| crystal | space group | system | functional | remark | result |
|---|---|---|---|---|---|
| Al<sub>2</sub>CuNiRu | I4mm | (110) facet, 4.2 Å film | r2SCAN | - | calculated band gap 0.00 eV |
| Al<sub>6</sub>C<sub>3</sub>N<sub>2</sub> | R-3m | point defect Cu<sub>Al</sub> (next to 3 C), 4.17% Cu | r2SCAN | doubtful: the moment doesn't fit the electron count, so bands are partly filled on this k-mesh | net spin moment of the cell 0.875 μB; largest spin moment on one atom 0.196 μB |
| Co<sub>6</sub>TiSi<sub>5</sub> | P2/m | neutral point defect Vac<sub>Si</sub> (12-fold site), 48-atom cell, from the pure elements | r2SCAN | doubtful: it relaxed to a cell whose proportions differ from the given one's by over 8% | formation energy 1.19 eV |
| Pb<sub>2</sub>O<sub>3</sub> (lead sesquioxide) | R-3 | (11-20) facet, 11.5 Å film | optPBE-vdW | - | electron affinity 4.93 eV |
| Zn<sub>8</sub>Ag<sub>2</sub>Ir | Immm | point defect Pt<sub>Ag</sub>, 1 in 8 | mBEEF | - | density of states within about 0.4 eV of the Fermi level 0.254 states/eV per atom |
| AuPt<sub>3</sub> | Pmmm | (110) facet, 9.1 Å film | HSE06 | - | work function 5.68 eV |
| NbLiSO | C2/m | - | MACE-MPA-0+D3(BJ) (machine-learned potential) | - | volume 12.8 Å³ per atom |
| AlGa<sub>5</sub>N<sub>6</sub> | Pm | neutral point defect O<sub>i</sub>, 24-atom cell | SOGGA | - | calculated widest gap near the Fermi level 1.853 eV; calculated gap between filled and empty levels 1.853 eV |
| Sc<sub>2</sub>SbBi | R-3m | neutral point defect Vac<sub>Sc</sub>, 28-atom cell | rev-vdW-DF2 | - | density of states within about 0.4 eV of the Fermi level 0.344 states/eV per atom |
| Hf<sub>3</sub>Si<sub>2</sub> | P4/mbm | point defect Ga<sub>Si</sub>, 1 in 12 | r2SCAN | - | lattice constant a 7.027 Å; lattice constant c 3.647 Å; mean distance from the doped site to its 9 nearest neighbours 2.762 Å; change in volume per atom 0.381 % |
| AlZrSr<sub>2</sub>O<sub>6</sub> | Fm-3m | point defect Hf<sub>Zr</sub>, 1 in 4 | r2SCAN | - | density of states within about 0.4 eV of the Fermi level 0.481 states/eV per atom |
| tetragonal perovskite TiSnO<sub>3</sub> | - | - | TASK | - | onset of strong absorption (10 per μm) 3.241 eV; reflectance at 589 nm 16.90 %; refractive index at 589 nm 2.396; extinction coefficient at 589 nm 0.000; refractive index at 193 nm 2.744; extinction coefficient at 193 nm 1.106 |